According to r2SCAN meta-GGA, CuCaLiSiS4 (space group P31) has a net spin moment of 0.00 μB/atom. According to r²SCAN+rVV10, the (100) In5CdO8 surface (space group F-43m) has a work function φ of 4.04 eV. According to r2SCAN meta-GGA, SnCo4Hf4Sb3 (space group P-43m) has a formation energy from the elements of -0.60 eV atom⁻¹. At the MPB, on r²SCAN with the gap of HSE06 level, AlAgGe2P4 (space group I-42m) shows a minimum center-to-center spacing of two waveguides at a wavelength of 1550 nm of 971 nm. According to r²SCAN+rVV10, BaGeSe2 (space group P1) has a theoretical band gap of 1.74 eV. According to r2SCAN meta-GGA, As2Se3 (arsenic selenide) (space group C2/m) has an electronic part of the relative permittivity at the r²SCAN level of 17.48. Measurements on As2Se3 (phase not stated) find an electronic permittivity of 10.5 (along a, 300 K). At the HSE06 hybrid DFT level, C2ON2 (space group Pbcn) shows a theoretical band gap of 6.68 eV. According to r²SCANh, CsHf6C2N4F21 (space group C2/m) has a theoretical band gap of 4.79 eV. At the r2SCAN meta-GGA level, CsBaHfNbO6 (space group F-43m) shows a mass density of 7.41 g/cc, an energy relative to the most stable decomposition products of 93 meV per atom and an atomization energy per atom of 6.36 eV atom⁻¹. At the AMSET without the carriers' screening of phonons (r²SCAN's bands fitted to HSE06's, with spin-orbit coupling) level, ZnSb2 (space group P21/c) (temperature: 600, bands: hse06, carriers: holes, doping: 19) shows a hole POP scattering rate at 600 K (undoped crystal) of 18.0 per ps and an AMSET thermopower at 600 K for 10¹⁹ cm⁻³ hole doping of 329 μV/K. According to r2SCAN meta-GGA, Fe2Mn3Ge3 (space group P63/mcm) has a formation energy from the elements of -0.14 eV atom⁻¹. At the r2SCAN meta-GGA level, the (001) surface of Sc3TiTa2 (space group P4mm) shows a surface energy γ of 0.99 J m⁻². According to Boltzmann equation in r²SCAN, half-Heusler NiTiSi (temperature: 300, grain: 20) has an orientation-averaged phonon thermal conductivity at 300 K from r²SCAN Boltzmann transport calculations of 38.34 W/m-K, a lattice thermal conductivity along the least conductive direction at 300 K (BTE, r2SCAN) of 38.34 W/m-K, a κ_L,max/κ_L,min at 300 K (r2SCAN, BTE) of 1.00, a mean relative phonon linewidth at 300 K (BTE, r2SCAN) of 0.30 %, an off-diagonal share of the lattice thermal conductivity at 300 K from r2SCAN Boltzmann transport of 0.00 % and a direction-averaged κ_L (r2SCAN, 300 K, 20 nm grains) of 11.1 W/m-K. According to Eliashberg theory (on r²SCAN's linear response, with PBEsol's spin-orbit correction), NbTiTe (space group P4/nmm) (spin-orbit: if heavy) has an intrinsic coherence length ξ_0 of 151 nm, a relative width of the superconducting gap distribution on the Fermi surface in r2SCAN, with any spin-orbit coupling correction of 97 % and a product λ⟨ω²⟩ of EPC constant and mean square phonon frequency in r2SCAN, with any SOC correction of 215 meV². According to HSE06 hybrid DFT, Y2Pt2O7 (space group Pnma) has a formation energy from the elements of -2.03 eV atom⁻¹. According to r²SCAN+rVV10, rock-salt magnesium telluride (temperature: 300) has a c-axis lattice thermal conductivity at 300 K from the Boltzmann transport equation with r2SCAN of 5.09 W/m-K.